With r²SCAN, we obtain for Ni9Bi3As8 (R-3m) a magnetic moment of 0.00 μB/atom.
Calculations on LiAgF6 (P-31c) with HSE yield a computed least direct gap of 3.56 eV.
With r²SCAN+rVV10, we obtain for NaCuTe (P6$_{3}$/mmc) a magnetic moment of 0.00 μB/atom.
Calculations on the (100) surface of CaSn3 (Pm-3m) with GGA-PBE yield a surface energy of 0.51 J/m2.
With VASP (PBEsol with hybrid band edges), we obtain for a crystal of GaSb grown at anion share 0.5 and a temperature of 600 °C, with beryllium doping of 10^18.95 per cm³ (remark: in holes, at the solubility limit) a log10 of the doping limit per cm³ of 19.74.
Calculations on GaAs (Mg doping 10^16.5/cm³, O doping 10^15/cm³, growth temp. 800°C, anion share 0.05) with HSE (33% exact exchange) defect and phase energies with PBEsol corrections in mass action yield a supersaturation of 0.976 eV.
Calculations on ZrIrZn (Pnma) with GGA-PBEsol yield a volume of 16.7 Å³/atom.
Calculations on the (001) surface of GeNbS (P4/nmm) with r²SCAN+rVV10 yield a work function of 4.84 eV.
Calculations on ordered Cs$_{0.5}$K$_{0.5}$MgCl$_{3}$ (P$\bar{6}$m2) with r²SCAN+rVV10 yield a magnetic moment of 0.00 μB/atom.
With r²SCAN, we obtain for LiCuSb (F$\bar{4}$3m) a formation energy of -0.35 eV/atom.
With HSE, we obtain for RhOF (Pmn21) a computed least direct gap of 2.26 eV.
With DD-RSH-CAM with spin-orbit coupling, we obtain for BiBrCl$_{6}$ (C2) a computed excess of the least direct gap over the band gap by DD-RSH-CAM of 0.05 eV.